DFT results

Crystal; Method; Remark; Calculated energy gap of the bottom layer [eV]; Calculated energy gap of the top layer [eV]
In2Se3-oct on InSe; HSE06 with r2SCAN's spin-orbit shift; -; 2.388; 1.504
WSTe/MoS2 bilayer; HSE06 with r2SCAN's spin-orbit shift; -; 2.074; 1.649
WSe2 on SbI3; HSE06 with r2SCAN's spin-orbit shift; -; 2.416; 1.720
In2Se3-tet/MoSSe bilayer; HSE06 with r2SCAN's spin-orbit shift; -; 1.938; 1.504
GeH on PtTeSe; HSE06 with r2SCAN's spin-orbit shift; -; 1.131; 1.952
HfS2 on SbI3; HSE06 with r2SCAN's spin-orbit shift; -; 2.416; 2.007
GaS/InSe bilayer; HSE06 with r2SCAN's spin-orbit shift; -; 2.388; 3.297
Mo0.75W0.25S2/WSe2 bilayer; HSE06 with r2SCAN's spin-orbit shift; -; 1.720; 2.064
In2Se3-tet/SnSe bilayer; HSE06 with r2SCAN's spin-orbit shift; -; 1.510; 1.504
antimonene/HfS2 bilayer; HSE06 with r2SCAN's spin-orbit shift; unreliable, as it has next to no gap; 2.007; 1.466
Mo0.75W0.25Se2/ZrS2 bilayer; HSE06 with r2SCAN's spin-orbit shift; -; 1.981; 1.776
GaS/WTe2 bilayer; HSE06 with r2SCAN's spin-orbit shift; -; 1.139; 3.297
GaSe/SnSe2 bilayer; HSE06 with r2SCAN's spin-orbit shift; -; 1.452; 2.983
PtSeS/Mo0.75W0.25Te2 bilayer; HSE06 with r2SCAN's spin-orbit shift; -; 1.328; 2.111
BiOBr/MoTe2 bilayer; HSE06 with r2SCAN's spin-orbit shift; -; 1.367; 3.083
Mo0.5W0.5S2/PtSe2 bilayer; HSE06 with r2SCAN's spin-orbit shift; -; 1.741; 2.051
GaSe/MoSi2N4 bilayer; HSE06 with r2SCAN's spin-orbit shift; -; 2.396; 2.983
SnS2/CdI2 bilayer; HSE06 with r2SCAN's spin-orbit shift; -; 3.116; 2.457
ZrSe2/MoSe2 bilayer; HSE06 with r2SCAN's spin-orbit shift; -; 1.795; 1.075
MoTe2/CdPSe3 bilayer; HSE06 with r2SCAN's spin-orbit shift; -; 2.368; 1.367
GaSe/HfSeS bilayer; HSE06 with r2SCAN's spin-orbit shift; -; 1.411; 2.983
MoSe2 on MoSi2N4; HSE06 with r2SCAN's spin-orbit shift; -; 2.396; 1.795
WSSe/HfS2 bilayer; HSE06 with r2SCAN's spin-orbit shift; -; 2.007; 1.904
In2Se3-oct on HfSeS; HSE06 with r2SCAN's spin-orbit shift; -; 1.411; 1.504
WSe2/ZrSeS bilayer; HSE06 with r2SCAN's spin-orbit shift; -; 1.376; 1.720
MoTe2/Sb2Te3 bilayer; HSE06 with r2SCAN's spin-orbit shift; -; 0.718; 1.367
WS2/PtTe2 bilayer; HSE06 with r2SCAN's spin-orbit shift; -; 0.646; 2.044
MoSe2 on GeSe; HSE06 with r2SCAN's spin-orbit shift; -; 1.819; 1.795
PtSSe/MoS2 bilayer; HSE06 with r2SCAN's spin-orbit shift; -; 2.074; 2.111
ZrSeS on PtTeSe; HSE06 with r2SCAN's spin-orbit shift; -; 1.131; 1.376
WSeTe/WTeSe bilayer; HSE06 with r2SCAN's spin-orbit shift; -; 1.493; 1.493
MoTeSe on WSeTe; HSE06 with r2SCAN's spin-orbit shift; -; 1.493; 1.592